Computed values

formula & symmetry & system & method & remark & log10 of the equilibrium concentration of dissolved C in atoms per host atom at 100 °C & log10 of the equilibrium concentration of dissolved C in atoms per host atom at 400 °C & log10 of the equilibrium concentration of dissolved C in atoms per host atom at 800 °C \\
\hline
intermetallic RuTi & Pm3̄m & interstitial C, p(CH₄) = p(H₂) = 1 bar, assuming no compound formation & PBEsol on rescaled r²SCAN geometries & not checked against measurements & -26.7 & -12.4 & -5.5 \\